Calculated properties

We ran HSE06 hybrid DFT on triclinic In4Ag4Se5S3 (space group #1) and found that its formation energy referenced to the Pna21 phases of AgInS2 and AgInSe2 is 2.502 meV atom⁻¹.
We ran MS1 on monoclinic In2Ag2Se3S (space group #7) (remark: doubtful: it includes the strain energy of another functional's geometry) and found that its formation energy referenced to the Pna21 phases of AgInS2 and AgInSe2 is 1.339 meV atom⁻¹.